Calculated properties

With HSE, we obtain for CdZn3Se2Te2 (R3m, No. 160) a heat of formation of -0.71 eV per atom.